First-principles data

compound & space group & system & functional & result \\
\hline
rhombohedral FTe$_{2}$W & R-3m & - & MS-B86bl & electronic density of states near the Fermi level (within about 0.2 eV) 0.513 states/eV per atom; average v$_{F}$ 4.379 10⁵ m/s \\
hexagonal Al$_{4}$C$_{2}$SeSn & P-6m2 & - & PET-OMat-S (machine-learned potential) & average volume per atom 14.3 Å3/atom \\
tetragonal Br$_{4}$Cl$_{2}$In$_{2}$Pd & I4/mmm & uniaxial strain ε = -0.5% along [001] & r²SCAN & mean transverse normal strain 0.167 % \\
rhombohedral Hg$_{7}$Se$_{6}$Te & R3m & - & Stillinger-Weber (force field) & B$_{0}$ 49 GPa \\